First-principles data

We ran GFN1-xTB (tight binding) on GeSi5 in Imm2 (external pressure of 2 GPa) and found that its volume is 21.9 Å³/atom. We ran GGA-PBEsol on FeNiBAs in Pm (at 6 GPa) and found that its volume is 10.6 Å³/atom. When AlIn2N3 in I-4m2 is calculated with GGA-PBEsol, the volume is 13.6 Å³/atom. When aluminum niobate in P-4m2 is calculated with GGA-PBE, the volume is 10.1 Å³/atom. When SnNb3S8 in P-4m2 is calculated with rev-vdW-DF2, the volume is 20.0 Å³/atom. We ran rev-vdW-DF2 on PZT 50/50 in P4mm and found that its volume is 13.9 Å³/atom. When AgMo in Cmmm (+2% biaxial strain parallel to (100)) is calculated with MACE-MPA-0 (machine-learned potential), the volume is 16.7 Å³/atom. When FeLaSi in P4/nmm (ε_[110] = +1%, uniaxial) is calculated with MACE-MPA-0 (machine-learned potential), the volume is 19.6 Å³/atom.